DFT results

Within r2SCAN on r2SCAN+rVV10 geometries, a Si atom (in Cl2Si; bonded to 2 Cl, and to 2 O of the surface) of the adsorbed product of the step O-H* + O-SiCl3* → (O)2SiCl2* + HCl (earlier: SiCl4 binds at O-H and loses Cl as HCl) on α-cristobalite SiO2(101) with 4.9 single silanols per nm² (coverage 0.61 per nm²) (remark: the product may have lower forms) is found to have a Bader charge of Si (ground state) of 3.09 e, a Bader charge of Si (with the core hole, counting its charge) of 2.95 e and an adsorbate's gain of Bader electrons with the core hole (which overstates the charge transfer) of 0.42. Within r2SCAN on r2SCAN+rVV10 geometries, a Si atom (bonded to 2 F, and to 3 Cu of the surface) of intact adsorbed SiF2 on clean Cu(111) surface (adsorbate coverage of 1.14 per nm²) is found to have a Bader charge of Si (ground state) of 1.85 e, a Bader charge of Si (with the core hole, counting its charge) of 1.35 e and an adsorbate's gain of Bader electrons with the core hole (which overstates the charge transfer) of 1.35. Within r2SCAN on r2SCAN+rVV10 geometries, a surface Si atom (bonded to F and 2 Si, and to O of the adsorbate; 1.4 Å below the adsorbate-free surface's top heavy atom) beside reacted hexafluoroacetylacetone (enol) (inserted into a surface Si-Si bond) on Si(100)-(2×1), with one F on each dimer atom (coverage 0.85 per nm²) (remark: other products may be lower) is found to have a Bader charge of Si (ground state) of 1.61 e and a Bader charge of Si (with the core hole, counting its charge) of 0.90 e. Within r²SCAN, an Al$_{Si}$-C$_{i}$ pair in 4H-carborundum (space group #186) (4H polytype, charge -1, on the Si site with 4 C at 1.88 to 1.89 Å and the C site with 4 Si at 1.88 to 1.90 Å, atom: Si with 5 C at 1.85 to 1.93 Å, 1.9 Å from the defect) is found to have a Bader charge of Si (ground state) of 2.79 e and a change in the Bader charge of Si (from the perfect crystal) of 0.06 e. A Si atom (in C8H19N2Si; bonded to H and 2 N, and to N of the surface) of reacted SiH2(NHtBu)2 (split into C8H19N2Si (on N and Si), H (on Si) and 2 × H (on N)) on pristine β-Si$_{3}$N$_{4}$(0001) (adsorbate coverage of 0.67 per nm²) was studied in r2SCAN on r2SCAN+rVV10 geometries (remark: the surface is metastable, as it has a lower form; other products may be lower), where its Bader charge of Si (ground state) equals 2.88 e, its Bader charge of Si (with the core hole, counting its charge) equals 2.43 e and its adsorbate's gain of Bader electrons with the core hole (which overstates the charge transfer) equals 0.50. A Sc$_{Al}$-Si$_{Al}$ pair in wurtzite aluminium nitride (charge -1, atom: Si with 3 N at 1.78 to 1.83 Å, 1 Al at 2.56 Å and 1 Sc at 2.59 Å, part of the defect) was studied in r²SCAN, where its Bader charge of Si (ground state) equals 1.84 e. A surface Si atom (bonded to 4 Ti and 3 Si, and to Sn of the adsorbate; level with the adsorbate-free surface's top heavy atom) beside intact adsorbed Sn(NMe2)4 on bare C54-TiSi2(001) (coverage 0.64 per nm²) was studied in r2SCAN on r2SCAN+rVV10 geometries (remark: the thin slab distorts; the surface is metastable, as it has a lower form; partly dissociated, with a bond stretched by over 18%; at best metastable, as a reacted form is lower), where its Bader charge of Si (ground state) equals -0.61 e and its Bader charge of Si (with the core hole, counting its charge) equals -1.09 e. A F$_{O}$-Si$_{Y}$ pair in cubic yttrium sesquioxide (charge 0, on the Y site with 6 O at 2.25 to 2.33 Å, atom: Si with 3 O at 1.70 to 1.71 Å and 3 Y at 2.90 to 3.01 Å, part of the defect) was studied in r²SCAN, where its Bader charge of Si (ground state) equals 1.84 e. The point defect Si$_{Ir}$ in iridium (space group #225) (supercell size: 108 sites) was studied in r²SCAN, where its Bader charge of Si equals 0.98 e, its shortest Si-Ir distance equals 2.70 Å, its displacement of Si off the lattice site equals 0.00 Å, its coordination number of Si equals 12, its relaxation volume equals -1.8 Å³ and its isotropic value of the elastic dipole tensor equals -4.3 eV. Within r²SCAN, an additional silicon atom in the amorphous Ta$_{39}$Al$_{14}$N$_{47}$ matrix (starting positions at the largest voids, after relaxation, mean over sites) (remark: a learned potential made the glass) is found to have a Bader charge of Si (at the easiest hop's saddle) of 0.54 e, a Bader volume of Si (at the easiest hop's saddle) of 12.8 Å³, a magnetic moment of Si (at the easiest hop's saddle) of 0 μB and a distance from Si to its nearest atom (at the easiest hop's saddle) of 1.95 Å.